Calculated properties

Compound, System, Theory, Remark, "Core-level C 1s binding-energy shift (relative to C bonded to H and 2 C in gaseous benzaldehyde, a mean over 5 such atoms) [eV]"
amorphous SiO₂ with 4.1 OH groups/nm², "C atom (in C7H6O; bonded to H and 2 C; one of 5 alike) of reacted benzaldehyde (inserted into a surface Si-O bond), θ = 0.69 nm⁻²", HSE06 ΔSCF on r2SCAN+rVV10 geometries, "not checked against measurements; one small patch, and a learned potential made the glass; the surface is metastable, as it has a lower form; other products may be lower", -0.55